DFT results

the reaction CH3C(O)CH2O* → CH3C(CH2)O* + O* on Cu(111) / harmonic transition-state theory on rev-vdW-DF2 (remark: this method missed its lab check on barriers) / decadic logarithm of the forward rate coefficient in s⁻¹ at 200 °C: 2.4 / decadic logarithm of the forward rate coefficient in s⁻¹ at 300 °C: 4.2 / decadic logarithm of the forward rate coefficient in s⁻¹ at 400 °C: 5.4 / log10 of the reverse rate constant in s⁻¹ at 300 °C, per site at unit coverages: 6.4
Ga-doped wurtzite AlN with Ga on 83.3% of cation sites, stress-free, one quasi-random Ga40Al8N48 cell, single domain / DFT-LDA (remark: not checked against measurements) / piezoelectric constant e33: 0.91 C/m2 / piezoelectric constant e31: -0.50 C/m2 / piezoelectric constant e15: -0.34 C/m2 / effective piezoelectric stress coefficient e31,f of a clamped film: -0.72 C/m2
Ru (0001), bare, reaction Hf(OtBu)4 → Hf(OtBu)3* + OtBu* (Hf(OtBu)4 = tetrakis(tert-butoxo)hafnium) at a full inhibitor layer of butanal (bound by butanal → C4H7O* + ½ H2; 3.8 per nm²), 1.57 nm² cell, gas at 10 Pa / transition-state theory on optB88-vdW//r²SCAN+rVV10 (remark: not checked against measurements; the inhibitors move aside, over an unknown barrier; with estimated vibrations) / log k (base 10, k in s⁻¹) for the surface reaction from the adsorbed state at 250 °C: -18.7
the gas-phase oxidative addition RhCl(CO)2 + H2O → RhH(OH)Cl(CO)2 / PBE0-D3(BJ)//ωB97X-D3(BJ) (remark: the same calculation in ωB97M-V missed its lab check on transition metals' reaction enthalpies) / enthalpy change of the reaction at 298 K: 37.9 kJ mol⁻¹
dissociative electron capture by GeCl3(OSiH3) in the gas phase giving GeCl3 + SiH3O⁻ / r²SCAN-D4//ωB97X-D3(BJ) (remark: not checked against measurements) / thermodynamic threshold (T = 0 K): 0.96 eV
Al vacancy on Al/Cu-terminated D513 Cu2Al3(10-10), ideal cut, lowest-energy termination / PBEsol + transition-state theory with r²SCAN vibrations (remark: the same calculation in r2SCAN missed its lab check on pure metals' adatoms; its lowest form is Cu vacancy plus Cu on Al's site; a lower form of the defect may exist; this ideal face wouldn't be stable in equilibrium) / log10 of the surface-defect hopping diffusivity in cm²/s at 300 °C, parallel to [010]: -12.6 / log10 of the surface diffusion coefficient for mass transport times layer thickness, δD_s in cm³/s, at 100 °C along [010] for the stoichiometric crystal: -31.1 / log10 of the surface diffusion coefficient for mass transport times layer thickness, δD_s in cm³/s, at 300 °C along [010] for the stoichiometric crystal: -23.6 / log10 of the surface diffusion coefficient for mass transport times layer thickness, δD_s in cm³/s, at 400 °C along [010] for the stoichiometric crystal: -21.5
β-Si3N4(0001) with 6.0 Si-H and 6.0 NH per nm², recoil ejection of H from the surface, kick along the outward normal to the H atom, which has 1 H-Si bond to the surface and is outermost, 1.50 nm² cell at 0 K / r²SCAN molecular dynamics (remark: not checked against measurements; from the kinematics of one elastic head-on hit from behind, so not a sputtering threshold) / minimum incident He ion energy to reach the recoil threshold: 6.57 eV / minimum incident Ne ion energy to reach the recoil threshold: 23.3 eV / minimum incident Ar ion energy to reach the recoil threshold: 44.0 eV / minimum incident Kr ion energy to reach the recoil threshold: 89.8 eV / minimum incident Xe ion energy to reach the recoil threshold: 140 eV / critical electron-beam energy for recoil ejection: 1.94 keV
SiH3Cl(a) → SiH2Cl(a) + H(a) on NiSi(111)-Ni/Si / rev-vdW-DF2 (remark: not checked against measurements) / reaction energy E_rxn, non-interacting separate adsorbates: -1.26 eV
gas-phase reaction O2 → 2 O / optB88-vdW//PBE0-D3(BJ) (remark: not checked against measurements) / reaction enthalpy ΔrH at T = 298 K: 564.8 kJ mol⁻¹
the coincidence interface of Cu(111) with Ti-terminated TiN(111), matched at 4:3 surface cells, rotated by 30°, TiN strained by -2.4% and -2.4% / DFT (PBEsol) (remark: not checked against measurements; an idealized interface) / cleavage work within the copper, leaving the interfacial copper layer attached: 3.12 J/m2
α-cristobalite SiO2(101) surface with 4.9 single silanol groups per nm², Sn atom (in C4H14N3Sn; bonded to 3 N, and to O of the surface) of the adsorbed product of the step O-Sn(NMe2)3* + NH3 → O-Sn(NH2)(NMe2)2* + HNMe2 (earlier: Sn(NMe2)4 binds at O-H and loses NMe2 as HNMe2), coverage 0.61 per nm² / PBEsol ΔSCF on r²SCAN+rVV10 geometries (remark: its lab check passed, but had no case like this; its calibration, in a metal, may not carry over; the product may have lower forms) / Sn 3d5/2 BE (vs. E_vac of the adsorbate-free surface, one-point calibration to experiment): 492.52 eV
single Ag adatom on the Ag(111) surface / r²SCAN+rVV10 (remark: this method missed its lab check on barriers) / Ea for hopping along the fast-diffusion direction: 0.061 eV
adsorbed AlH2(N(CH3)3) on CoAl(110) with Al/Co termination / optB88-vdW//rev-vdW-DF2 (remark: the same calculation in rev-vdW-DF2 missed its lab check) / formation energy referenced to solid Al and gas-phase CH4, NH3 and H2: -0.25 eV
an isolated pair of neutral Rb and Os atoms, lowest electronic state found, relative to the separate atoms / scalar-relativistic ωB97M-V (remark: not checked against measurements) / interaction energy ΔE_int at 0.35 Å: 9544.5 eV / interaction energy ΔE_int at 0.4 Å: 6562.2 eV / interaction energy ΔE_int at 0.45 Å: 4624.4 eV / interaction energy ΔE_int at 0.5 Å: 3286.2 eV / interaction energy ΔE_int at 0.6 Å: 1730.3 eV / interaction energy ΔE_int at 0.7 Å: 988.4 eV
amorphous mixed oxide of indium, gallium and zinc in the atomic proportions 1:2:1, Zn atom (neighbours O at 1.91, 1.92, 2.04 and 2.39 Å; nearest metal Zn at 2.97 Å; 2.15 Å from the defect) at an O vacancy (charge +2; the missing O was bonded to 1 In, 1 Ga and 1 Zn; nearest metals Zn at 2.1 Å, Ga at 2.7 Å, In at 2.9 Å, Zn at 3.4 Å and Ga at 3.5 Å) / LAK ΔSCF on r²SCAN geometries (remark: not checked against measurements; a learned potential made the glass; includes a lasting rearrangement of the glass; without the cell's charged background, about 0.2 eV higher per unit of positive charge) / Zn 2p XPS binding energy shift vs. the mean over Zn atoms in the defect-free film: 0.72 eV
a rearranged form of fluorinated monoclinic HfO2(-111), with F, after replacing 4.6 O per nm² by 2 F each, 1.31 nm² cell / r²SCAN+rVV10 (remark: a rebuilt layer, which a real surface needn't reach) / change in the vacuum level from the unmodified surface, with potentials aligned deep in the slab: -0.31 eV
4H-CSi, nearest-neighbor Cl_C–O_i pair, 4H polytype, charge 0, spin 1/2, on the quasi-cubic site of C, about Cs symmetry, nucleus: Si with 4 C at 1.87 to 1.90 Å and 1 Si at 2.59 Å, 2.59 Å from the atom with the most spin, mean of 2 alike / DD-PBE0 on HSE06 geometries / local spin population from Voronoi analysis: 0.058 electrons
Sn substituting for one Al atom at a depth of 1.1 Å in Al-terminated Al3Ti(110) / RPBE on rescaled rev-vdW-DF2 geometries (remark: the same calculation in rev-vdW-DF2 missed its lab check on pure metals) / substitution energy E_sub (Sn from solid α-Sn, Al to solid Al): 0.18 eV / energy of the impurity at this site relative to the same kind of site 4.0 Å deep (negative means more stable here): -0.49 eV
ferroelectric orthorhombic O2Zr, point defect F_i / HSE06 hybrid DFT (remark: a lower state may be missing; a further charge may be stable; this method missed its lab check) / q_min (lowest stable charge state): -1 e
rutile TiO2 (space group P42/mnm), interstitial Pd / HSE06 hybrid DFT (remark: a lower state may be missing; less sure for a partly filled d or f shell; a charge may not be stable; the host's gap is unsure; this method missed its lab check) / ε(4+/3+) − Ev: 1.91 eV / Ec − ε(4+/3+): 1.49 eV / ε(3+/2+) − Ev: 2.01 eV / Ec − ε(3+/2+): 1.40 eV / ε(2+/1+) − Ev: 2.82 eV / Ec − ε(2+/1+): 0.58 eV
borophosphosilicate glass with three B and two P to 14 Si (modelled as Si28B6P4O75), one NH3 molecule, at one cell's bottleneck, in a ring of 5 Si, 1 B, 1 P and 7 O atoms, centred 2.14 Å from the nearest atom of the undisturbed glass, closest contact H to O 2.12 Å / r²SCAN on r²SCAN+rVV10 geometries (remark: not checked against measurements; the glass is a bond-switching model; a lower path may be missing) / energy barrier for permeation from the gas phase to the highest saddle point on the most favourable path through the glass: 0.56 eV / bottleneck energy of the easiest diffusion path through the glass, relative to the most stable site: 1.31 eV
Mo-terminated A15 Mo3Al(001) / 2.7 O atoms per nm² / AlMo2-terminated A15 Mo3Al(001) junction, listed from the bottom up, close-packed rows parallel / LAK + Landauer transport (remark: the same calculation in r2SCAN missed its lab check on sharp joins of pure metals; an idealized interface) / area-normalized resistance: 1.29 fΩ m² / mean reflection coefficient for electrons: 42.9 % / Landauer G/A: 0.3318 ×10¹⁵ S/m²
gaseous AlH3(NMe3), name: trihydrido(trimethylamine)aluminium / PBE0-D3(BJ)//ωB97X-D3(BJ) (remark: not checked against measurements) / vertical ionization potential: 9.52 eV / ionization energy (adiabatic): 8.44 eV
the gas-phase dissociation Mo(CO)4(CNMe) → Mo(CO)4 + CNMe, CNMe: methyl isocyanide / ωB97M-V//ωB97X-D3(BJ) (remark: not checked against measurements) / bond dissociation energy at 0 K: 1.70 eV
unsupported ZnO(110) film (NaCl structure, Fm-3m, 10 cation layers), bare / r²SCAN on r²SCAN+rVV10 geometries (remark: not checked against measurements) / surface energy (mean of both faces): 1.8 J/m2 / energy relative to bulk wurtzite (P63mc): 484.9 meV per cation / energy of the crystal that it was cut from relative to the bulk wurtzite (P63mc) phase: 203.3 meV per cation / absolute difference in E_vac between the top and bottom surfaces: 0.00 eV
amorphous HfAl2O5, one H2O molecule, at one cell's lowest site, centred 2.26 Å from the nearest atom of the undisturbed glass, closest contact H to O 1.36 Å / rev-vdW-DF2 on r²SCAN+rVV10 geometries (remark: not checked against measurements; a learned potential made the glass; for the intact gas, which may also react with the glass) / ΔE_sol (free gas → dissolved state, negative if exothermic): -0.30 eV
two-atom system of uncharged C and Sn in free space, lowest electronic state found, relative to the separate atoms / scalar-relativistic PBE0 (remark: not checked against measurements) / interaction energy ΔE_int at 1.6 Å: -0.200 eV / interaction energy ΔE_int at 1.8 Å: -2.662 eV
gas-phase dissociative electron attachment e⁻ + Ta(vinyl)Cl4 → Ta(vinyl)Cl3 + Cl⁻ / B2GP-PLYP-D3(BJ)//ωB97X-D3(BJ) (remark: not checked against measurements) / thermodynamic threshold (T = 0 K): 0.37 eV
gaseous RuF4, name: ruthenium tetrafluoride / ωB97M-V//ωB97X-D3(BJ) / Ru 4d contribution to the orbital from which the electron is removed in vertical ionisation: 51 % / F 2p contribution to the orbital from which the electron is removed in vertical ionisation: 46 % / √⟨r²⟩ of the orbital emptied upon vertical ionization: 1.4 Å
clean TiN(100) vs. a-SiO2 with 4.1 OH/nm², initial uptake of bis(cyclopentadienyl)dihydridomolybdenum after the inhibitor aniline (100 Pa; a full layer wherever it stays), precursor at 10 Pa / transition-state theory on r²SCAN+rVV10 (no better than guessing on published processes) (remark: this method missed its lab check on sticking probabilities; first steps on ideal surfaces, not a film's selectivity; one patch of a glass that a learned potential made; the slab has a lower form; this approach missed its lab check on selectivity; uptake on SiO2 may be too high; uptake on TiN(100) is rough) / log10 of the uptake rate ratio, TiN(100) versus SiO2, 350 °C: -30.7
Cl-capped silicon (100)-(2×1) surface, one Cl on each atom of the dimers, reaction PH3 → PH2* + H* (opening one of the surface's Si-Si bonds), 1.18 nm² cell / optB88-vdW//r²SCAN+rVV10 (remark: r2SCAN+rVV10 missed its lab check on barriers) / ΔE‡ (from the adsorbed state): 1.78 eV / transition-state energy referenced to the reactants at infinite separation: 1.59 eV
amorphous mixed oxide of indium, gallium and zinc in the atomic proportions 4:1:1, O atom (bonded to 2 Ga and 1 Zn; to 1 In, 2 Ga and 1 Zn without the defect; 3.73 Å from the defect) at an O vacancy (charge 0; the missing O was bonded to 2 In and 1 Ga; nearest metals In at 1.6 Å, In at 1.8 Å, Ga at 2.8 Å, In at 3.2 Å and In at 3.9 Å) / HSE06 on r²SCAN geometries (remark: such values missed their lab check; a learned potential made the glass; includes a lasting rearrangement of the glass) / ¹⁷O QCC (C_Q): 4.87 MHz